Formula  Case  Method  Remark  Result
reaction Rh(CH2CHCHCH2)(Cp)* → Rh(Cp)* + CH2CHCHCH2* on Rh(111) precovered with 10.2 O per nm²  cell cross-section 1.57 nm^2  harmonic transition-state theory on r2SCAN+rVV10//rev-vdW-DF2  the same calculation in rev-vdW-DF2 missed its lab check on clean surfaces' barriers; any barrier to entering the layer is left out; DFT didn't follow the whole path; the slab's lower magnetic state isn't used; may be too fast, as any rise to the separated fragments isn't counted  log10 of the reaction probability per collision from the gas (300 °C, if the layer doesn't block it) 0.0
the reaction CoCp2* → Co(Cp)* + (Cp)* on Co/Si-terminated CoSi(100) precovered with 20.5 Co per nm²  1.56 nm² cell  harmonic transition-state theory on RPBE//rev-vdW-DF2  may include the slab's own magnetism; the path may rise further; only an estimate, as no saddle converged; may be too fast, as any rise to the separated fragments isn't counted  log10 of the reaction probability per collision from the gas (300 °C) -16.8
the reaction MoOCl4* → MoCl4* + O* on Si-terminated tetragonal MoSi2(112) precovered with 5.6 I per nm²  1.24 nm² cell  harmonic transition-state theory on r2SCAN+rVV10//rev-vdW-DF2  the same calculation in rev-vdW-DF2 missed its lab check on clean surfaces' barriers; the barrier may be too high, as the path starts above the reactants' lowest state; the surface itself rearranges; the layer rearranges into a higher form than its reference, and a lower one may exist; the search may have missed a lower arrangement of the layer; any barrier to entering the layer is left out; may be too fast, as any rise to the separated fragments isn't counted  log10 of the reaction probability per collision from the gas (300 °C, if the layer doesn't block it) -4.5
reaction Mo(CH2CHCH2)Cp(CO)2* → Mo(CH2CHCH2)(CO)2* + (Cp)* on Mo(110) precovered with 9.1 NH per nm²  cell cross-section 1.75 nm^2  harmonic transition-state theory on RPBE//rev-vdW-DF2  the layer has a lower arrangement that the search missed; the layer rearranges into a higher form than its reference, and a lower one may exist; a lower path may have been missed; may be too fast, as any rise to the separated fragments isn't counted; DFT didn't follow the whole path  log10 of the reaction probability per collision from the gas (300 °C, if the layer doesn't block it) -33.3
the reaction CH3CH2I* → CH2CH2I* + H* on Ru(0001) precovered with 2.9 CH2CHCH2 per nm²  1.02 nm² cell  harmonic transition-state theory on rev-vdW-DF2  this method missed its lab check on clean surfaces' barriers; any barrier to entering the layer is left out  log10 of the reaction probability per collision from the gas (300 °C, if the layer doesn't block it) -1.1
SiH3SiHSiH3–H bond-breaking step Si3H8* → SiH3SiHSiH3* + H* on Si-terminated TaSi2(10-12) with 7.9 CH3O nm⁻² preadsorbed  cell cross-section 1.53 nm^2  harmonic transition-state theory on r2SCAN+rVV10//rev-vdW-DF2  the same calculation in rev-vdW-DF2 missed its lab check on clean surfaces' barriers; the layer has a lower arrangement that the search missed; the surface itself rearranges; counts from the reactant's rearranged layer; the top may be too high, as its layer is in a higher form than the reactant's; the search may have missed a lower arrangement of the layer; may include a further rebuilding of the surface; getting through the layer probably has a higher barrier; only an estimate, as no saddle converged; further bonds break past the saddle  log10 of the reaction probability per collision from the gas (300 °C, if the layer doesn't block it) -15.3
surface reaction Ti(C6H6)2* → Ti(C6H6)* + C6H6* over Si-terminated C54-phase TiSi2(111) pre-covered by 8.8 Cl atoms per square nanometre  cell cross-section 1.82 nm^2  harmonic transition-state theory on rev-vdW-DF2  this method missed its lab check on clean surfaces' barriers; the layer has a lower arrangement that the search missed; the barrier may be far too high, as the path may not begin at the reactant's lowest pose; the surface itself rearranges; the layer rearranges into a higher form than its reference, and a lower one may exist; may include a further rebuilding of the surface; any barrier to entering the layer is left out; DFT didn't follow the whole path; may be too fast, as any rise to the separated fragments isn't counted  log10 of the reaction probability per collision from the gas (300 °C, if the layer doesn't block it) 0.0
reaction Al(CH3)2Cl* → Al(CH3)Cl* + CH3* on Al-terminated θ-CuAl2(001) precovered with 3.8 (Cp) per nm²  cell cross-section 1.83 nm^2  harmonic transition-state theory on rev-vdW-DF2  this method missed its lab check on clean surfaces' barriers; the barrier may be far too high, as the path may not begin at the reactant's lowest pose; the layer rearranges into a higher form than its reference, and a lower one may exist; the search may have missed a lower arrangement of the layer; may be too fast, as any rise to the separated fragments isn't counted  log10 of the reaction probability per collision from the gas (300 °C, if the layer doesn't block it) -12.9
surface reaction Si3H8_ad → SiH3SiHSiH3_ad + H_ad on Si-terminated NbSi2(10-12) in the presence of 16.3 coadsorbed F per nm²  cell cross-section 1.53 nm^2  harmonic transition-state theory on r2SCAN+rVV10//rev-vdW-DF2  the same calculation in rev-vdW-DF2 missed its lab check on clean surfaces' barriers; the layer has a lower arrangement that the search missed; the surface itself rearranges; counts from the reactant's rearranged layer; may include a further rebuilding of the surface  log10 of the reaction probability per collision from the gas (300 °C, if the layer doesn't block it) -10.4
surface reaction MoO2Br2_ad → MoO2Br_ad + Br_ad on Si-terminated Mo3Si(110) in the presence of 5.9 coadsorbed I per nm²  cell cross-section 1.35 nm^2  harmonic transition-state theory on rev-vdW-DF2  this method missed its lab check on clean surfaces' barriers; the barrier may be far too high, as the path may not begin at the reactant's lowest pose; the layer rearranges into a higher form than its reference, and a lower one may exist; only an estimate, as no saddle converged; may be too fast, as any rise to the separated fragments isn't counted  log10 of the reaction probability per collision from the gas (300 °C, if the layer doesn't block it) -4.1
N2H4* → NH2NH* + H* on EtCp-precovered Ir(111) (1.2 EtCp/nm²)  cell cross-section 1.61 nm^2  harmonic transition-state theory on r2SCAN+rVV10//rev-vdW-DF2  the same calculation in rev-vdW-DF2 missed its lab check on clean surfaces' barriers; any barrier to entering the layer is left out  log10 of the reaction probability per collision from the gas (300 °C, if the layer doesn't block it) 0.0
Si3H8* → SiH3SiH2* + SiH3* on silicon-terminated tetragonal WSi2(112) with 14.5 preadsorbed F/nm²  cell cross-section 1.24 nm^2  harmonic transition-state theory on optB88-vdW//rev-vdW-DF2  the same calculation in rev-vdW-DF2 missed its lab check on clean surfaces' barriers; the layer has a lower arrangement that the search missed; the surface itself rearranges; counts from the reactant's rearranged layer; may include a further rebuilding of the surface; a lower path may have been missed; only an estimate, as no saddle converged  log10 of the reaction probability per collision from the gas (300 °C, if the layer doesn't block it) -24.4
reaction SiH3N(CH3)2* → N(CH3)2* + SiH3* on Si-terminated CoSi2(111) precovered with 4.0 (Cp) per nm²  cell cross-section 1.49 nm^2  harmonic transition-state theory on r2SCAN+rVV10//rev-vdW-DF2  the same calculation in rev-vdW-DF2 missed its lab check on clean surfaces' barriers; the layer has a lower arrangement that the search missed; the barrier may be too high, as the path starts above the reactants' lowest state; the barrier may be too low, as DFT didn't follow the whole path; may be too fast, as any rise to the separated fragments isn't counted  log10 of the reaction probability per collision from the gas (300 °C, if the layer doesn't block it) -19.3
AlI3* dissociation to AlI2* and I* on the Al/Co-terminated CoAl(110) surface at a preadsorbed PF3 coverage of 3.3 nm⁻²  cell cross-section 0.91 nm^2  harmonic transition-state theory on rev-vdW-DF2  this method missed its lab check on clean surfaces' barriers; the layer rearranges into a higher form than its reference, and a lower one may exist; may be too fast, as any rise to the separated fragments isn't counted  log10 of the reaction probability per collision from the gas (300 °C, if the layer doesn't block it) 0.0
the reaction NiCp(NO)* → Ni(Cp)* + NO* on Ni/Si-terminated NiSi(111) precovered with 2.6 Si per nm²  1.16 nm² cell  harmonic transition-state theory on rev-vdW-DF2  this method missed its lab check on clean surfaces' barriers; may be too fast, as any rise to the separated fragments isn't counted  log10 of the reaction probability per collision from the gas (300 °C) 0.0
SiCl4* scission to SiCl3* + Cl* on Si-terminated IrSi (011) (axis convention b < a < c) precovered by 19.1 Ir nm⁻²  cell cross-section 1.57 nm^2  harmonic transition-state theory on r2SCAN+rVV10//rev-vdW-DF2  the same calculation in rev-vdW-DF2 missed its lab check on clean surfaces' barriers; may be too fast, as any rise to the separated fragments isn't counted  log10 of the reaction probability per collision from the gas (300 °C) 0.0